DFT results

Within r2SCAN, Pd4Cd3Ag2 (Immm) is found to have an E_f of -0.3 eV per atom.
Within LDA, a two-dimensional structure of CaSb2F12 (C2) (1 monolayer) (remark: doubtful: it includes the strain energy of another functional's geometry) is found to have an E_f of -2.6 eV per atom.